an isolated pair of neutral Co and Bi atoms, lowest electronic state found, head-on collision, by centre-of-mass energy / scalar-relativistic MP2 (remark: not checked against measurements; lacks spin-orbit coupling, which matters here; less sure, as one determinant describes the pair poorly) / apsis of the collision at 1 eV: 1.971 Å / apsis of the collision at 3 eV: 1.864 Å / apsis of the collision at 100 eV: 1.148 Å
isolated Si⁰–Pb⁰ atom pair, lowest electronic state found, head-on collision, by centre-of-mass energy / scalar-relativistic ωB97M-V (remark: not checked against measurements; lacks spin-orbit coupling, which matters here) / apsis of the collision at 1 eV: 1.902 Å / apsis of the collision at 3 eV: 1.793 Å / apsis of the collision at 10 eV: 1.593 Å / apsis of the collision at 30 eV: 1.354 Å / apsis of the collision at 100 eV: 1.072 Å
isolated Fe⁰–Ga⁰ atom pair, lowest electronic state found, head-on collision, by centre-of-mass energy / scalar-relativistic LDA (remark: not checked against measurements) / apsis of the collision at 1 eV: 1.681 Å / apsis of the collision at 3 eV: 1.596 Å / apsis of the collision at 10 eV: 1.431 Å / apsis of the collision at 30 eV: 1.223 Å / apsis of the collision at 100 eV: 0.977 Å / apsis of the collision at 300 eV: 0.756 Å
isolated H⁰–Pt⁰ atom pair, lowest electronic state found, head-on collision, by centre-of-mass energy / scalar-relativistic MP2 (remark: not checked against measurements; lacks spin-orbit coupling, which matters here) / apsis of the collision at 1 eV: 1.070 Å / apsis of the collision at 3 eV: 1.016 Å / apsis of the collision at 10 eV: 0.899 Å / apsis of the collision at 30 eV: 0.739 Å / apsis of the collision at 100 eV: 0.542 Å
isolated H⁰–In⁰ atom pair, lowest electronic state found, head-on collision, by centre-of-mass energy / scalar-relativistic PBE0 (remark: not checked against measurements) / apsis of the collision at 1 eV: 1.241 Å / apsis of the collision at 3 eV: 1.152 Å / apsis of the collision at 10 eV: 0.973 Å / apsis of the collision at 30 eV: 0.754 Å / apsis of the collision at 100 eV: 0.522 Å / apsis of the collision at 300 eV: 0.3525 Å
an isolated pair of neutral Rh and La atoms, lowest electronic state found, head-on collision, by centre-of-mass energy / scalar-relativistic Hartree-Fock (remark: not checked against measurements) / apsis of the collision at 1 eV: 1.898 Å / apsis of the collision at 3 eV: 1.798 Å / apsis of the collision at 10 eV: 1.630 Å / apsis of the collision at 30 eV: 1.438 Å / apsis of the collision at 100 eV: 1.199 Å / apsis of the collision at 300 eV: 0.975 Å
isolated Os⁰–Bi⁰ atom pair, lowest electronic state found, head-on collision, by centre-of-mass energy / scalar-relativistic LDA (remark: not checked against measurements; lacks spin-orbit coupling, which matters here) / apsis of the collision at 1 eV: 1.926 Å / apsis of the collision at 3 eV: 1.873 Å / apsis of the collision at 10 eV: 1.747 Å / apsis of the collision at 30 eV: 1.560 Å / apsis of the collision at 100 eV: 1.297 Å
an isolated pair of neutral Be and Cs atoms, lowest electronic state found, head-on collision, by centre-of-mass energy / scalar-relativistic Hartree-Fock (remark: not checked against measurements) / apsis of the collision at 1000 eV: 0.3851 Å / apsis of the collision at 3000 eV: 0.2382 Å
isolated Cr⁰–Bi⁰ atom pair, lowest electronic state found, head-on collision, by centre-of-mass energy / scalar-relativistic PBE0 (remark: not checked against measurements) / apsis of the collision at 300 eV: 0.903 Å / apsis of the collision at 1000 eV: 0.659 Å / apsis of the collision at 3000 eV: 0.4753 Å
isolated Be⁰–Rb⁰ atom pair, lowest electronic state found, head-on collision, by centre-of-mass energy / scalar-relativistic r²SCAN (remark: not checked against measurements) / apsis of the collision at 1 eV: 2.321 Å / apsis of the collision at 3 eV: 1.902 Å / apsis of the collision at 10 eV: 1.411 Å / apsis of the collision at 30 eV: 1.101 Å / apsis of the collision at 100 eV: 0.785 Å / apsis of the collision at 300 eV: 0.538 Å
free pair of neutral gallium atoms, lowest electronic state found, head-on collision, by centre-of-mass energy / scalar-relativistic r²SCAN (remark: not checked against measurements) / apsis of the collision at 1 eV: 1.816 Å / apsis of the collision at 3 eV: 1.697 Å / apsis of the collision at 10 eV: 1.490 Å / apsis of the collision at 30 eV: 1.256 Å / apsis of the collision at 100 eV: 1.004 Å / apsis of the collision at 300 eV: 0.794 Å
isolated Br⁰–Sr⁰ atom pair, lowest electronic state found, head-on collision, by centre-of-mass energy / scalar-relativistic PBE0 (remark: not checked against measurements) / apsis of the collision at 1 eV: 2.008 Å / apsis of the collision at 3 eV: 1.924 Å / apsis of the collision at 10 eV: 1.740 Å / apsis of the collision at 30 eV: 1.485 Å / apsis of the collision at 100 eV: 1.154 Å / apsis of the collision at 300 eV: 0.874 Å
isolated N⁰–Sb⁰ atom pair, lowest electronic state found, head-on collision, by centre-of-mass energy / scalar-relativistic Hartree-Fock (remark: not checked against measurements) / apsis of the collision at 1 eV: 1.673 Å / apsis of the collision at 3 eV: 1.562 Å / apsis of the collision at 10 eV: 1.375 Å / apsis of the collision at 30 eV: 1.175 Å / apsis of the collision at 100 eV: 0.907 Å / apsis of the collision at 300 eV: 0.669 Å
isolated Sb⁰–Te⁰ atom pair, lowest electronic state found, head-on collision, by centre-of-mass energy / scalar-relativistic r²SCAN (remark: not checked against measurements) / apsis of the collision at 1 eV: 2.053 Å / apsis of the collision at 3 eV: 1.971 Å / apsis of the collision at 10 eV: 1.800 Å / apsis of the collision at 30 eV: 1.565 Å / apsis of the collision at 100 eV: 1.265 Å / apsis of the collision at 300 eV: 1.007 Å
isolated Li⁰–Sc⁰ atom pair, lowest electronic state found, head-on collision, by centre-of-mass energy / scalar-relativistic LDA (remark: not checked against measurements) / apsis of the collision at 1 eV: 1.675 Å / apsis of the collision at 3 eV: 1.423 Å / apsis of the collision at 10 eV: 1.147 Å / apsis of the collision at 30 eV: 0.907 Å / apsis of the collision at 100 eV: 0.629 Å / apsis of the collision at 300 eV: 0.4176 Å
isolated Si⁰–La⁰ atom pair, lowest electronic state found, head-on collision, by centre-of-mass energy / scalar-relativistic PBE0 (remark: not checked against measurements) / apsis of the collision at 1000 eV: 0.562 Å / apsis of the collision at 3000 eV: 0.3794 Å
isolated Ta⁰–Ir⁰ atom pair, lowest electronic state found, head-on collision, by centre-of-mass energy / scalar-relativistic LDA (remark: not checked against measurements) / apsis of the collision at 300 eV: 0.982 Å / apsis of the collision at 1000 eV: 0.761 Å / apsis of the collision at 3000 eV: 0.579 Å
isolated Br⁰–Ta⁰ atom pair, lowest electronic state found, head-on collision, by centre-of-mass energy / scalar-relativistic CCSD(T) (remark: not checked against measurements; lacks spin-orbit coupling, which matters here; less sure, as one determinant describes the pair poorly) / apsis of the collision at 1 eV: 1.860 Å / apsis of the collision at 3 eV: 1.792 Å / apsis of the collision at 10 eV: 1.643 Å
an isolated pair of neutral Na and Pd atoms, lowest electronic state found, head-on collision, by centre-of-mass energy / scalar-relativistic CCSD(T) (remark: not checked against measurements; less sure, as one determinant describes the pair poorly) / apsis of the collision at 300 eV: 0.720 Å
an isolated pair of neutral Co and Xe atoms, lowest electronic state found, head-on collision, by centre-of-mass energy / scalar-relativistic CCSD(T) (remark: not checked against measurements; less sure, as one determinant describes the pair poorly) / apsis of the collision at 1 eV: 2.375 Å / apsis of the collision at 3 eV: 1.989 Å / apsis of the collision at 100 eV: 1.104 Å
isolated He⁰–O⁰ atom pair, lowest electronic state found, head-on collision, by centre-of-mass energy / scalar-relativistic Hartree-Fock (remark: not checked against measurements) / apsis of the collision at 1000 eV: 0.1228 Å / apsis of the collision at 3000 eV: 0.0556 Å
an isolated pair of neutral Li and Ru atoms, lowest electronic state found, head-on collision, by centre-of-mass energy / scalar-relativistic r²SCAN (remark: not checked against measurements) / apsis of the collision at 1000 eV: 0.3198 Å / apsis of the collision at 3000 eV: 0.1861 Å
isolated P⁰–Ag⁰ atom pair, lowest electronic state found, head-on collision, by centre-of-mass energy / scalar-relativistic MP2 (remark: not checked against measurements) / apsis of the collision at 1 eV: 1.779 Å / apsis of the collision at 3 eV: 1.673 Å / apsis of the collision at 10 eV: 1.485 Å / apsis of the collision at 30 eV: 1.263 Å / apsis of the collision at 100 eV: 1.008 Å / apsis of the collision at 300 eV: 0.788 Å
isolated O⁰–I⁰ atom pair, lowest electronic state found, head-on collision, by centre-of-mass energy / scalar-relativistic r²SCAN (remark: not checked against measurements) / apsis of the collision at 1 eV: 1.499 Å / apsis of the collision at 3 eV: 1.441 Å / apsis of the collision at 10 eV: 1.318 Å / apsis of the collision at 30 eV: 1.154 Å / apsis of the collision at 100 eV: 0.931 Å / apsis of the collision at 300 eV: 0.694 Å